First-principles data

1. m-zirconia, Cu substitutional on Zr (Cu_Zr), charge 0, spin 1/2, about C1 symmetry, nucleus: Zr with 7 O at 2.08 to 2.18 Å, 2.08 Å from the atom with the most spin: r2SCAN on HSE06 geometries (remark: hardly checked against measurements for such a metal; the isotropic part is numerically unsure by about 3 MHz; the isotropic part lacks core polarization; in a test radical the isotropic part was over 25% off the all-electron value) ⁹¹Zr isotropic hyperfine coupling constant 13.2 MHz